First-principles data

r²SCAN gives rhombohedral Na3Sc8Zr3S16 (R3m) a shear modulus of 41 GPa and a Young's modulus of 102 GPa.

r²SCAN gives monoclinic LiSrLa3ZnSb2O12(11-1) surface (Pc) a surface energy of 1.1 J/m2.

r²SCAN gives monoclinic Sr2Pa2O7(001) surface (P2_1) a surface energy of 0.6 J/m2.

a hydrogen-like model (on r2SCAN's band mass) gives interstitial Cu in Ga3AlN4 (Pm) (remark: a hydrogen-like estimate) a defect's donor level, below the conduction-band bottom of 0.04 eV and a defect's deepest level, from the nearer band edge of 0.04 eV.

r2SCAN+rVV10 gives rhombohedral perovskite potassium niobate(10-11) surface (remark: may be polar) a surface energy of 1.1 J/m2.

r²SCAN gives orthorhombic IrSiAs (Pmn2_1) a density of 10.03 g/cm³, an energy above competing phases of 88 meV/atom, a cohesive energy of 5.40 eV/atom and a states at Fermi level of 0.02 per eV per atom.

a calculation of effective masses (r2SCAN on HSE06's structure, without spin-orbit coupling) predicts that rhombohedral yttrium carbodiimide (Y2(CN2)3) (R-3c) has a density-of-states mass of the electrons of 5.02 mₑ, a density-of-states mass of the holes of 12.84 mₑ, a mean hole mass of 2.99 mₑ, an electrons' least distance to the next band, among the states near their edge of 0.00 eV, an electron mass in the lightest direction of 1.06 mₑ and an electron mass in the heaviest direction of 2.33 mₑ.

r²SCAN gives a neutral O vacancy in LiTa(BO3)2 (R-3) a change of the net moment by a vacancy of 0.00 μB.

LDA gives hexagonal Zr2Mo3C5(10-11) surface (P-6m2) a surface energy of 3.2 J/m2.

r2SCAN+rVV10 gives orthorhombic Rb2Te3 (Cmc2_1) a density of 4.56 g/cm³, an energy above competing phases of -19 meV/atom and a cohesive energy of 2.70 eV/atom.

HSE06 gives scheelite holmium orthovanadate a density of 6.68 g/cm³ and an energy above competing phases of 46 meV/atom.

r²SCAN predicts that tetragonal CuPO3(110) surface (I-4) has a surface energy of 0.3 J/m2.

r²SCAN gives the (112) surface of Cs3Cu2AlSn2S8 (P422) (remark: perhaps lowered by a distortion) a surface energy of 0.4 J/m2.

r²SCAN predicts that triclinic Na2AgAl13Te20 (P1) has a volume of 32 Å³/atom.

r2SCAN+rVV10 predicts that cubic Cs3LaF6 (Ia-3) has a volume of 27 Å³/atom.

r²SCAN gives rhombohedral Li2TlBiMgSe4 (R3m) a shear modulus of 11 GPa and a Young's modulus of 29 GPa.